Calculated properties

| formula | space group | theory | remark | result |
|---|---|---|---|---|
| rubidium rhodium selenide RbRhSe₂ | R3̄m | r2SCAN+rVV10 | - | highest value of the Brillouin figure n⁷p²/(ρv) 978.2 10⁻⁹ m² s/kg; pressure coefficient of the mean refractive index 0.15 10⁻³ per GPa; maximum stress-optic coefficient 77.5 per TPa; maximum acousto-optic figure of merit M_2 for longitudinal waves 119.48 10⁻¹⁵ s³/kg |
| PbBi₆O₄(PO₄)₄ | P1̄ | r2SCAN+rVV10 | - | highest value of the Brillouin figure n⁷p²/(ρv) 165.2 10⁻⁹ m² s/kg; pressure coefficient of the mean refractive index 6.63 10⁻³ per GPa; maximum stress-optic coefficient 10.4 per TPa; maximum acousto-optic figure of merit M_2 for longitudinal waves 5.15 10⁻¹⁵ s³/kg |
| Na2ZnCl4 | Pnma | r2SCAN+rVV10 | - | highest value of the Brillouin figure n⁷p²/(ρv) 141.8 10⁻⁹ m² s/kg; pressure coefficient of the mean refractive index 19.38 10⁻³ per GPa; maximum stress-optic coefficient 3.8 per TPa; maximum acousto-optic figure of merit M_2 for longitudinal waves 9.29 10⁻¹⁵ s³/kg |
| Ca₄PBr₅ | C2/m | r2SCAN+rVV10 | - | highest value of the Brillouin figure n⁷p²/(ρv) 395.3 10⁻⁹ m² s/kg; pressure coefficient of the mean refractive index 27.31 10⁻³ per GPa; maximum stress-optic coefficient 7.2 per TPa; maximum acousto-optic figure of merit M_2 for longitudinal waves 28.71 10⁻¹⁵ s³/kg |
| tetragonal spinel lithium zinc niobate | P4₃22 | r2SCAN+rVV10 | - | highest value of the Brillouin figure n⁷p²/(ρv) 132.9 10⁻⁹ m² s/kg; pressure coefficient of the mean refractive index 2.09 10⁻³ per GPa; maximum stress-optic coefficient 6.2 per TPa; maximum acousto-optic figure of merit M_2 for longitudinal waves 1.51 10⁻¹⁵ s³/kg |
| mercury(II) metavanadate | C2/m | r²SCAN | - | highest value of the Brillouin figure n⁷p²/(ρv) 2847.4 10⁻⁹ m² s/kg |
| Cs₂GeTeS₂ | C2/m | r2SCAN+rVV10 | - | highest value of the Brillouin figure n⁷p²/(ρv) 1094.4 10⁻⁹ m² s/kg; pressure coefficient of the mean refractive index 69.32 10⁻³ per GPa; maximum stress-optic coefficient 121.7 per TPa; maximum acousto-optic figure of merit M_2 for longitudinal waves 408.4 10⁻¹⁵ s³/kg |
| Cs₂HI₃Cl₂ | C2/m | r²SCAN | relaxed again to a volume 9% larger than its try's | highest value of the Brillouin figure n⁷p²/(ρv) 3551.3 10⁻⁹ m² s/kg |
| Tl₂Cd₂TeO₆ | C2/m | r2SCAN+rVV10 | - | highest value of the Brillouin figure n⁷p²/(ρv) 441.8 10⁻⁹ m² s/kg; pressure coefficient of the mean refractive index 7.55 10⁻³ per GPa; maximum stress-optic coefficient 20.6 per TPa; maximum acousto-optic figure of merit M_2 for longitudinal waves 12.95 10⁻¹⁵ s³/kg |
| cesium iodate | Pmn2₁ | r2SCAN+rVV10 | - | highest value of the Brillouin figure n⁷p²/(ρv) 854.3 10⁻⁹ m² s/kg; pressure coefficient of the mean refractive index 37.91 10⁻³ per GPa; maximum stress-optic coefficient 46.2 per TPa; maximum acousto-optic figure of merit M_2 for longitudinal waves 104.87 10⁻¹⁵ s³/kg |
| RbTlO | C2/m | r2SCAN+rVV10 | - | highest value of the Brillouin figure n⁷p²/(ρv) 329.2 10⁻⁹ m² s/kg; pressure coefficient of the mean refractive index 21.29 10⁻³ per GPa; maximum stress-optic coefficient 23.8 per TPa; maximum acousto-optic figure of merit M_2 for longitudinal waves 29.29 10⁻¹⁵ s³/kg |
| Ca2NF | R-3m | r2SCAN+rVV10 | - | highest value of the Brillouin figure n⁷p²/(ρv) 229.8 10⁻⁹ m² s/kg; pressure coefficient of the mean refractive index 3.53 10⁻³ per GPa; maximum stress-optic coefficient 6.7 per TPa; maximum acousto-optic figure of merit M_2 for longitudinal waves 2.49 10⁻¹⁵ s³/kg |
| Rb₂H₂TeSe | Pmc2₁ | r2SCAN+rVV10 | - | highest value of the Brillouin figure n⁷p²/(ρv) 2223.5 10⁻⁹ m² s/kg; pressure coefficient of the mean refractive index 65.41 10⁻³ per GPa; maximum stress-optic coefficient 44.1 per TPa; maximum acousto-optic figure of merit M_2 for longitudinal waves 178.74 10⁻¹⁵ s³/kg |
| Li₅NCl₂ | R3̄m | r2SCAN+rVV10 | - | highest value of the Brillouin figure n⁷p²/(ρv) 81.6 10⁻⁹ m² s/kg; pressure coefficient of the mean refractive index 5.44 10⁻³ per GPa; maximum stress-optic coefficient 7.3 per TPa; maximum acousto-optic figure of merit M_2 for longitudinal waves 1.29 10⁻¹⁵ s³/kg |
| BaAl₂TeI₆ | P1̄ | r2SCAN+rVV10 | - | highest value of the Brillouin figure n⁷p²/(ρv) 1269.9 10⁻⁹ m² s/kg; pressure coefficient of the mean refractive index 95.57 10⁻³ per GPa; maximum stress-optic coefficient 49.74 per TPa; maximum acousto-optic figure of merit M_2 for longitudinal waves 282.3 10⁻¹⁵ s³/kg |
| potassium gallium chromium oxide KGaCr₂O₈ | C2/m | r2SCAN+rVV10 | - | highest value of the Brillouin figure n⁷p²/(ρv) 448 10⁻⁹ m² s/kg; pressure coefficient of the mean refractive index 22.76 10⁻³ per GPa; maximum stress-optic coefficient 12.51 per TPa; maximum acousto-optic figure of merit M_2 for longitudinal waves 23.99 10⁻¹⁵ s³/kg |
| cesium potassium copper oxide Cs₂KCuO₂ | P4₂/mnm | r2SCAN+rVV10 | - | highest value of the Brillouin figure n⁷p²/(ρv) 217.1 10⁻⁹ m² s/kg; pressure coefficient of the mean refractive index 16.23 10⁻³ per GPa; maximum stress-optic coefficient 17.1 per TPa; maximum acousto-optic figure of merit M_2 for longitudinal waves 15.53 10⁻¹⁵ s³/kg |
| potassium gold phosphide K₂AuP | Cmcm | r2SCAN+rVV10 | - | highest value of the Brillouin figure n⁷p²/(ρv) 1239 10⁻⁹ m² s/kg; pressure coefficient of the mean refractive index 49.04 10⁻³ per GPa; maximum stress-optic coefficient 179.42 per TPa; maximum acousto-optic figure of merit M_2 for longitudinal waves 732.22 10⁻¹⁵ s³/kg |
| Tl₂(OH)Br | P2₁/m | r2SCAN+rVV10 | - | highest value of the Brillouin figure n⁷p²/(ρv) 2914.4 10⁻⁹ m² s/kg; pressure coefficient of the mean refractive index 73.67 10⁻³ per GPa; maximum stress-optic coefficient 94.9 per TPa; maximum acousto-optic figure of merit M_2 for longitudinal waves 322.6 10⁻¹⁵ s³/kg |
| BaY₂Si₂O₇F₂ | P1̄ | r2SCAN+rVV10 | - | highest value of the Brillouin figure n⁷p²/(ρv) 70.4 10⁻⁹ m² s/kg; pressure coefficient of the mean refractive index 3.32 10⁻³ per GPa; maximum stress-optic coefficient 4.3 per TPa; maximum acousto-optic figure of merit M_2 for longitudinal waves 1.47 10⁻¹⁵ s³/kg |
| sodium lithium gold oxide NaLi₄AuO₄ | C2/m | r2SCAN+rVV10 | - | highest value of the Brillouin figure n⁷p²/(ρv) 42.0 10⁻⁹ m² s/kg; pressure coefficient of the mean refractive index 0.94 10⁻³ per GPa; maximum stress-optic coefficient 13.2 per TPa; maximum acousto-optic figure of merit M_2 for longitudinal waves 0.93 10⁻¹⁵ s³/kg |
| Pb₃O(BO₃)F | Pbcm | r2SCAN+rVV10 | - | highest value of the Brillouin figure n⁷p²/(ρv) 486.9 10⁻⁹ m² s/kg; pressure coefficient of the mean refractive index 24.66 10⁻³ per GPa; maximum stress-optic coefficient 21 per TPa; maximum acousto-optic figure of merit M_2 for longitudinal waves 32.41 10⁻¹⁵ s³/kg |
| RbZnPO4 | P21 | r2SCAN+rVV10 | - | highest value of the Brillouin figure n⁷p²/(ρv) 131 10⁻⁹ m² s/kg; pressure coefficient of the mean refractive index 10.00 10⁻³ per GPa; maximum stress-optic coefficient 9.58 per TPa; maximum acousto-optic figure of merit M_2 for longitudinal waves 7.16 10⁻¹⁵ s³/kg |
| cesium palladium sulfide Cs₂PdS₂ | Immm | r2SCAN+rVV10 | - | highest value of the Brillouin figure n⁷p²/(ρv) 1013.3 10⁻⁹ m² s/kg; pressure coefficient of the mean refractive index 19.26 10⁻³ per GPa; maximum stress-optic coefficient 34.3 per TPa; maximum acousto-optic figure of merit M_2 for longitudinal waves 38.48 10⁻¹⁵ s³/kg |
| rocksalt barium telluride | - | r2SCAN+rVV10 | - | highest value of the Brillouin figure n⁷p²/(ρv) 690 10⁻⁹ m² s/kg; pressure coefficient of the mean refractive index 22.56 10⁻³ per GPa; maximum stress-optic coefficient 21.33 per TPa; maximum acousto-optic figure of merit M_2 for longitudinal waves 28.07 10⁻¹⁵ s³/kg |
| Cs₂LiAsO₄ | Cmc2₁ | r2SCAN+rVV10 | - | highest value of the Brillouin figure n⁷p²/(ρv) 106 10⁻⁹ m² s/kg; pressure coefficient of the mean refractive index 12.43 10⁻³ per GPa; maximum stress-optic coefficient 3.91 per TPa; maximum acousto-optic figure of merit M_2 for longitudinal waves 7.20 10⁻¹⁵ s³/kg |
| silver zirconium bromide Ag₂ZrBr₆ | R3̄ | r2SCAN+rVV10 | - | highest value of the Brillouin figure n⁷p²/(ρv) 1390 10⁻⁹ m² s/kg; pressure coefficient of the mean refractive index 65.41 10⁻³ per GPa; maximum stress-optic coefficient 41.26 per TPa; maximum acousto-optic figure of merit M_2 for longitudinal waves 267.58 10⁻¹⁵ s³/kg |
| mercury(II) arsenate | P2₁/c | r2SCAN+rVV10 | - | highest value of the Brillouin figure n⁷p²/(ρv) 202.1 10⁻⁹ m² s/kg; pressure coefficient of the mean refractive index 8.57 10⁻³ per GPa; maximum stress-optic coefficient 17.9 per TPa; maximum acousto-optic figure of merit M_2 for longitudinal waves 11.3 10⁻¹⁵ s³/kg |